Calculated properties

With r2SCAN+rVV10, we obtain for lithium fluoride (100)/zinc chloride (010) a work of separation per unit area of 0.328 J m⁻², a shortest film–substrate distance of 2.04 angstrom and an interface dipole of -1.97 eV.

Calculations on a silver subfluoride (011̄1)/magnesium bromide (0001) stack with r2SCAN+rVV10 with HSE06 band edges (remark: this method failed a lab check: a barrier's change between two metals on one substrate) yield an n-SBH of 1.62 eV and a p-SBH of 3.84 eV.

Calculations on Fe₄HfSb₄Ti₃ (P4̄3m) with r²SCAN yield a highest magnetic moment on any atom of 1.94 Bohr magnetons, a magnetization of 0.21 T and a magnitude of the spin polarization at the Fermi level of 93 %.

Calculations on Cmce Ga(100) on F-43m InAs(111)A, fit 2 with r2SCAN+rVV10 with HSE06 band edges (remark: this method failed a lab check: a barrier's change between two metals on one substrate) yield an n-SBH of -0.143 eV and a p-SBH of 0.434 eV.